Simulation summary

| formula | system | functional | remark | unit-cell dimension a [Å] | cell length b [Å] | c-axis lattice constant [Å] |
|---|---|---|---|---|---|---|
| polar orthorhombic (Pca21) HfO2 with Si on 6.25% of the cation sites | (001) film at -3% biaxial strain, one quasi-random Hf30Si2O64 cell | GGA-PBEsol | not checked against measurements | 5.107 | 4.838 | 5.134 |